DFT results

When the protonolysis reaction PtF6 + (CH3)3CNH2 → Pt((CH3)3CNH)F5 + HF in the gas phase is calculated with ωB97X-D3(BJ), the activation entropy at 298 K and 1 bar (from separated reactants, triplet path) is -137.2 J/(mol K) and the zero-point contribution to the activation enthalpy (from separated reactants, triplet path) is -6.7 kJ/mol. We ran ωB97X-D3(BJ) on the gas-phase formation of NiHCl and SiCl(CH3)3 from NiCl2 and SiH(CH3)3 via ligand exchange and found that its activation entropy at 298 K and 1 bar (from separated reactants, triplet path) is -146.5 J/(mol K) and its zero-point contribution to the activation enthalpy (from separated reactants, triplet path) is 1.4 kJ/mol. When the gas-phase reaction MoO2(CH3O)Cl + CH3OH → MoO2(CH3O)2 + HCl is calculated with ωB97X-D3(BJ), the activation entropy at 298 K and 1 bar (from separated reactants, singlet path) is -173.4 J/(mol K) and the zero-point contribution to the activation enthalpy (from separated reactants, singlet path) is -8.6 kJ/mol. When the gas-phase formation of ReClF5 and SiH2ClF from ReF6 and SiH2Cl2 via ligand exchange is calculated with ωB97X-D3(BJ), the activation entropy at 298 K and 1 bar (from separated reactants, doublet path) is -175.4 J/(mol K) and the zero-point contribution to the activation enthalpy (from separated reactants, doublet path) is 8.4 kJ/mol. When the gas-phase oxidative addition MoCp2 + GeH4 → MoH(GeH3)Cp2 is calculated with ωB97X-D3(BJ) (remark: spin-contaminated), the activation entropy at 298 K and 1 bar (from separated reactants, singlet path) is -130.9 J/(mol K) and the zero-point contribution to the activation enthalpy (from separated reactants, singlet path) is 4.2 kJ/mol. We ran ωB97X-D3(BJ) on the gas-phase reaction BHCl2 + H2 → BH2Cl + HCl and found that its activation entropy at 298 K and 1 bar (from separated reactants, singlet path) is -109.5 J/(mol K) and its zero-point contribution to the activation enthalpy (from separated reactants, singlet path) is 13.7 kJ/mol. When the gas-phase formation of SiHClI2 and BHCl2 from SiH2I2 and BCl3 via ligand exchange is calculated with ωB97X-D3(BJ), the activation entropy at 298 K and 1 bar (from separated reactants, singlet path) is -169.7 J/(mol K) and the zero-point contribution to the activation enthalpy (from separated reactants, singlet path) is 5.7 kJ/mol. We ran ωB97X-D3(BJ) on the gas-phase protolysis Ti(N(CH3)2)2Cl2 + HCOOH → Ti(N(CH3)2)2(HCOO)Cl + HCl and found that its activation entropy at 298 K and 1 bar (from separated reactants, singlet path) is -180.1 J/(mol K) and its zero-point contribution to the activation enthalpy (from separated reactants, singlet path) is -8.1 kJ/mol. We ran ωB97X-D3(BJ) on the gas-phase silylation Cu(iPr-amd) + SiHCl3 → Cu(SiCl3) + HiPr-amd (HiPr-amd: N,N'-diisopropylacetamidine, iPr-amd: N,N'-diisopropylacetamidinate) and found that its activation entropy at 298 K and 1 bar (from separated reactants, singlet path) is -183.6 J/(mol K) and its zero-point contribution to the activation enthalpy (from separated reactants, singlet path) is -3.4 kJ/mol. We ran ωB97X-D3(BJ) on the gas-phase ligand exchange Cu(iPr-amd) + SiH2Cl2 → CuH + SiHCl2N(C(CH3)(NCH(CH3)2))(CH(CH3)2) (iPr-amd: N,N'-diisopropylacetamidinate) and found that its activation entropy at 298 K and 1 bar (from separated reactants, singlet path) is -196.2 J/(mol K) and its zero-point contribution to the activation enthalpy (from separated reactants, singlet path) is 6.0 kJ/mol. We ran ωB97X-D3(BJ) on the gas-phase formation of RuOClF3 and SiCl3F from RuOF4 and SiCl4 via ligand exchange and found that its activation entropy at 298 K and 1 bar (from separated reactants, singlet path) is -169.5 J/(mol K) and its zero-point contribution to the activation enthalpy (from separated reactants, singlet path) is 1.7 kJ/mol. We ran ωB97X-D3(BJ) on the gas-phase insertion pathway from SiCl4 + GeH2 to GeH2ClSiCl3 and found that its activation entropy at 298 K and 1 bar (from separated reactants, singlet path) is -147.2 J/(mol K) and its zero-point contribution to the activation enthalpy (from separated reactants, singlet path) is 8.3 kJ/mol. When the gas-phase abstraction Co(Me-amd)2 + H → Co(CH3NC(CH3)NCH2)(Me-amd) + H2 (Me-amd: N,N'-dimethylacetamidinate) is calculated with ωB97X-D3(BJ) (remark: spin-contaminated), the activation entropy at 298 K and 1 bar (from separated reactants, triplet path) is -122.9 J/(mol K) and the zero-point contribution to the activation enthalpy (from separated reactants, triplet path) is 5.3 kJ/mol. When the abstraction GaF3(g) + GeH3(g) → GaF2(g) + GeH3F(g) is calculated with ωB97X-D3(BJ), the activation entropy at 298 K and 1 bar (from separated reactants, doublet path) is -139.4 J/(mol K) and the zero-point contribution to the activation enthalpy (from separated reactants, doublet path) is 7.1 kJ/mol. When the gas-phase reaction SnH2Cl2 + H2 → SnH3Cl + HCl is calculated with ωB97X-D3(BJ), the activation entropy at 298 K and 1 bar (from separated reactants, singlet path) is -110.9 J/(mol K) and the zero-point contribution to the activation enthalpy (from separated reactants, singlet path) is 7.8 kJ/mol. When the gas-phase formation of MoO2(CH3)Cl and Ga(CH3)2Cl from MoO2Cl2 and Ga(CH3)3 via ligand exchange is calculated with ωB97X-D3(BJ), the activation entropy at 298 K and 1 bar (from separated reactants, singlet path) is -183.4 J/(mol K) and the zero-point contribution to the activation enthalpy (from separated reactants, singlet path) is 5.8 kJ/mol.